{"compound": "Ge3Te4", "space_group": "R-3m", "system": "(0001) slab", "method": "r2SCAN+D4", "surface energy σ [J m-2]": 0.15}
{"compound": "AlCo3Fe2", "space_group": "P-3m1", "system": "(0001) slab", "method": "r²SCAN", "surface energy σ [J m-2]": 2.85}
{"compound": "GaCu3Dy2", "space_group": "Cm", "system": "(001) slab", "method": "r²SCAN", "surface energy σ [J m-2]": 1.20}
{"compound": "Ga2SrTe2Se2", "space_group": "Cccm", "system": "(011) slab", "method": "r2SCAN+rVV10", "surface energy σ [J m-2]": 0.34}
{"compound": "BaNd2CoO5", "space_group": "Immm", "system": "(011) surface", "method": "r²SCAN", "surface energy σ [J m-2]": 1.02}
{"compound": "Cd3Mg12CaTe16", "space_group": "I-43m", "system": "(321) slab", "method": "r²SCAN", "surface energy σ [J m-2]": 0.51}
{"compound": "Zr3P", "space_group": "P42/n", "system": "(120) surface", "method": "r²SCAN", "surface energy σ [J m-2]": 1.87}
{"compound": "Ce2Nd2O7", "space_group": "Fd-3m", "system": "(111) surface", "method": "r²SCAN", "surface energy σ [J m-2]": 0.71}
{"compound": "Al4CoMg", "space_group": "Pmma", "system": "(012) slab, spin-paired calculation", "method": "r²SCAN", "surface energy σ [J m-2]": 1.28}
{"compound": "ordered Hf0.5Zr0.5C", "space_group": "P4/mmm", "system": "(001) slab", "method": "r²SCAN", "surface energy σ [J m-2]": 1.79}
{"compound": "CdAg2GeTe2S2", "space_group": "C2", "system": "(100) slab", "method": "r2SCAN+rVV10", "remark": "may be polar", "surface energy σ [J m-2]": 0.89}
{"compound": "PdSr2", "space_group": "Pnma", "system": "(100) slab", "method": "r²SCAN", "surface energy σ [J m-2]": 0.41}
{"compound": "half-Heusler CoHfSb", "system": "(110) slab, spin-paired calculation", "method": "r²SCAN", "surface energy σ [J m-2]": 1.94}
{"compound": "InMg2CuSe4", "space_group": "Cm", "system": "(20-1) slab", "method": "r²SCAN", "surface energy σ [J m-2]": 0.44}
{"compound": "Fe2YSiC", "space_group": "Cmcm", "system": "(110) slab", "method": "r2SCAN+rVV10", "surface energy σ [J m-2]": 2.44}
{"compound": "ZnNi3Ti2", "space_group": "P63/mmc", "system": "(11-23) slab", "method": "r²SCAN", "surface energy σ [J m-2]": 2.15}